{"formula": "clean wz-ZnO(10-10) surface", "case": "C atom (in CH3; bonded to 3 H, and to Zn of the surface) of the adsorbed product of the step InMe3 → InMe2* + Me*, areal coverage of 0.75 per square nanometer", "xc": "r2SCAN ΔSCF on r2SCAN+rVV10 geometries", "remark": "its lab check passed, but had no case like this; the product may have lower forms", "C 1s core ionization energy (relative to the vacuum level of the surface with no adsorbate, calibrated using one experimental peak) [eV]": 287.86}
{"formula": "bare (110)-oriented tungsten surface", "case": "C atom (bonded to 2 H, N and C; one of 2 alike) of intact adsorbed SiMe3(NEt2), areal coverage of 0.88 per square nanometer", "xc": "PBEsol ΔSCF on r2SCAN+rVV10 geometries", "remark": "its lab check passed, but had no case like this", "binding energy of the C 1s photoemission line (zero at the Fermi level, calibrated using one measured line) [eV]": 285.84}